Simulation summary

## hexagonal NbNi3 (space group No. 194)
LDA results
DOS within ~0.2 eV of EF: 0.560 states/eV per atom

## tetragonal Y2BiO2 (space group No. 139), +2.4% biaxial strain in the (100) plane
GGA-PBEsol results
DOS within ~0.2 eV of EF: 0.122 states/eV per atom
half-trace of the in-plane stress tensor (compression negative): 2.552 GPa

## hexagonal Ga2Sb (space group No. 194), +2.4% uniaxial strain along [0001]
GGA-PBEsol results
DOS within ~0.2 eV of EF: 0.394 states/eV per atom
applied uniaxial stress (σ > 0 for tension): 1.650 GPa

## orthorhombic Sn3Si6C (space group No. 44), at 4 GPa
HSE03 results
DOS within ~0.2 eV of EF: 0.103 states/eV per atom